First-principles data

Q: What does r2SCAN meta-GGA give for an O atom (bonded to 1 Ga and 3 Zn; 3.24 Å from the defect) at interstitial H (charge -1; as a hydroxyl; nearest metals Ga at 2.3 Å, Zn at 2.4 Å, Ga at 2.6 Å, Ga at 2.7 Å and Zn at 2.8 Å) in amorphous Ga-Zn oxide (Ga:Zn = 1:2) (remark: not checked against measurements; a learned potential made the glass; it may ionize in a larger cell; metals trap two of the electrons, and in HSE06 such forms are almost never as stable as charge +1; without the cell's charged background, about 0.2 eV higher per unit of positive charge; with the core hole its sign may differ)?
A: The initial-state ΔBE(O 1s) vs. the O mean in the defect-free film is 0.22 eV and the ΔE<sub>B</sub>(O 1s, initial state) with respect to the same site in the defect-free cell is 0.00 eV.

Q: What does r2SCAN meta-GGA give for an O atom (bonded to 4 In; 3.41 Å from the defect) at an O vacancy (charge 0; the missing O was bonded to 2 In and 1 Ga; nearest metals Ga at 1.6 Å, In at 1.9 Å, In at 2.6 Å, Ga at 3.1 Å and In at 3.6 Å) in amorphous In-Ga oxide (In:Ga = 2:1) (remark: not checked against measurements; a learned potential made the glass; with the core hole its sign may differ)?
A: The initial-state ΔBE(O 1s) vs. the O mean in the defect-free film is 0.07 eV and the ΔE<sub>B</sub>(O 1s, initial state) with respect to the same site in the defect-free cell is -0.14 eV.